Simulation summary

r²SCAN gives monoclinic MgSr2GeN (No. 11) (remark: without LO-TO splitting) an ω_max(Γ) of 544 cm-1.

GGA-PBEsol gives trigonal In2Ag3 (No. 164) (remark: without LO-TO splitting) an ω_max(Γ) of 165 cm-1.

GGA-PBEsol gives HfVCo2B6 (C2/m) (remark: without LO-TO splitting) an ω_max(Γ) of 989 cm-1.

MACE-MPA-0 (machine-learned potential) gives tetragonal GaZn3Ag4Ca2 (No. 115) (remark: without LO-TO splitting) an ω_max(Γ) of 180 cm-1.

GGA-PBEsol gives tetragonal Cu2PbO2 (No. 141) (remark: without LO-TO splitting) an ω_max(Γ) of 602 cm-1.

SevenNet-0 (machine-learned potential) predicts that tetragonal Al4Ni3Ru (No. 123) (remark: without LO-TO splitting) has an ω_max(Γ) of 372 cm-1.

MACE-MPA-0 (machine-learned potential) gives monoclinic Mg4YLaCa2Si4 (No. 12) (remark: without LO-TO splitting) an ω_max(Γ) of 324 cm-1.

r2SCAN+rVV10 predicts that trigonal VTiS2Se2 (No. 164) (remark: without LO-TO splitting) has an ω_max(Γ) of 398 cm-1.

PET-MAD-S 1.6 (machine-learned potential) gives tetragonal MoCa2O4 (No. 139) (remark: without LO-TO splitting) an ω_max(Γ) of 763 cm-1.

PET-OMat-S (machine-learned potential) predicts that cubic IrMoTaTi (No. 216) (remark: without LO-TO splitting) has an ω_max(Γ) of 242 cm-1.

GGA-PBEsol gives orthorhombic Cu3Al2Ni (No. 47) (remark: without LO-TO splitting) an ω_max(Γ) of 347 cm-1.

PET-OMat-S+D3(BJ) (machine-learned potential) gives monoclinic Sn3Si3N8 (No. 5) (remark: without LO-TO splitting) an ω_max(Γ) of 927 cm-1.

SevenNet-l3i5 (machine-learned potential) predicts that orthorhombic ZnFe2Hf2 (No. 71) (remark: without LO-TO splitting) has an ω_max(Γ) of 328 cm-1.

MACE-MPA-0 (machine-learned potential) predicts that RuNi6Cu (P4/mmm) (remark: without LO-TO splitting) has an ω_max(Γ) of 239 cm-1.

MACE-MPA-0 (machine-learned potential) gives hexagonal Ag3Sr (No. 194) (remark: without LO-TO splitting) an ω_max(Γ) of 132 cm-1.

GGA-PBEsol gives tetragonal InCuCo2 (No. 123) (remark: doubtful: it relaxed to a cell whose proportions differ from the given one's by over 8%; without LO-TO splitting) an ω_max(Γ) of 258 cm-1.